{"compound": "methylated amorphous SiO2 as a model for SiOCH, with 2.8 Si–CH3 nm⁻² and 1.4 OH nm⁻²", "system": "reaction Ru(PhEt)(Et-chd) → Ru(PhEt)* + Et-chd (Ru(PhEt)(Et-chd) = (1-ethyl-1,4-cyclohexadiene)(ethylbenzene)ruthenium) at a full inhibitor layer of butylphosphonic acid (bound by BuPO3H2 + OH* → PC4H10O3* + H2O; 0.7 per nm²), 1.45 nm² periodic slab model", "method": "HSE06-D3(BJ)//r²SCAN+rVV10", "remark": "not checked against measurements; one patch of a glass that a learned potential made; the slab may have a lower form", "reaction energy (from the separated reactants to the separated products) [eV]": 3.17}